crystal & symmetry & system & method & result \\
\hline
Hf$_{3}$S$_{2}$Se$_{3}$Te & P3m1 & under biaxial strain of -2.4% in the (0001) plane & r²SCAN & density of states within about 0.2 eV of the Fermi level 0.165 states/eV per atom \\
OsSi$_{2}$ (osmium disilicide) & Fm$\bar{3}$m & in the unit cell of FeSi$_{2}$ & AM05 & density of states within about 0.2 eV of the Fermi level 0.518 states/eV per atom; mean Fermi velocity 7.587 10⁵ m/s \\
Mg3GaN & Pm-3m & - & DFT-LDA & density of states within about 0.2 eV of the Fermi level 0.302 states/eV per atom; shear modulus (Hill average) 57.92 GPa; Young's modulus (Hill average) 139.8 GPa; elastic constant C11 143.5 GPa; elastic constant C12 47.56 GPa; elastic constant C44 65.71 GPa \\
NiCuIn$_{4}$ & P4/mmm & in the unit cell of NiAgIn$_{4}$ & r²SCAN & density of states within about 0.2 eV of the Fermi level 0.374 states/eV per atom; Drude plasma energy (mean over directions) 7.113 eV; Drude plasma energy (in the basal plane) 7.251 eV; Drude plasma energy (along c) 6.828 eV; resistivity times mean free path, ρλ (mean over directions) 10.69 10⁻¹⁶ Ω m²; resistivity times mean free path, ρλ (in the basal plane) 10.34 10⁻¹⁶ Ω m² \\